Computed values

DFT-r2SCAN predicts that the (21-30) surface of hexagonal Mg3BN3 has a surface energy of 1.23 J/m².

DFT-r2SCAN predicts that ZrMn2Ru3 (P-3m1) has a shear modulus of 53 GPa and a Young's modulus of 144 GPa.

r2SCAN+rVV10 gives the (110) surface of CdZnTe2 (I-42d) an ionization potential of 5.48 eV.

r2SCAN+U gives MnFeVO5 (Pnma) a formation energy of -2.08 eV per atom.